DFT results

| Compound | Space group | Method | Real relative permittivity (n² − k²) at 633 nm | Dielectric loss factor ε″ at 633 nm wavelength |
|---|---|---|---|---|
| Au4Ga2Sn5 | C2/m | DFT (r2SCAN) | -28 | 20 |
| La₈RuSn₂ | No. 12 | DFT (r2SCAN) | -0.75 | 22 |
| CeHf₂N₄ | No. 63 | DFT (r2SCAN) | 12 | 14 |
| BaPd₅In₂ | No. 71 | DFT (r2SCAN) | -4.4 | 23 |
| Ca₂Cu₃Ga₄ | No. 69 | DFT (r2SCAN) | -16 | 17 |
| AcNiZn | P-6m2 | DFT (r2SCAN) | -11 | 21 |
| SrCaAg2 | P4/mmm | DFT (r2SCAN) | -1.6 | 8.8 |
| LaMgNiSi2 | I-4m2 | DFT (r2SCAN) | 3.6 | 16 |
| Y₂Au₃Zn₆ | No. 189 | DFT (r2SCAN) | -19 | 18 |
| Ca2Ni4ZnSb3 | P-4m2 | DFT (r2SCAN) | -3.2 | 12 |
| Pt₅Sn₂ | No. 123 | DFT (r2SCAN) | -6.0 | 30 |
| LaPd2BiAs | P4/nmm | DFT (r2SCAN) | 4.1 | 16 |
| Au2Bi2Sb | R-3m | r2SCAN+rVV10 | -35 | 19 |
| La₂Sc₂Bi₂P | No. 139 | r2SCAN+rVV10 | 6.7 | 9.8 |
| ScPd₃Au₂ | No. 65 | DFT (r2SCAN) | 4.1 | 20 |
| ZrNi₅Al₄ | No. 123 | DFT (r2SCAN) | -1.2 | 10 |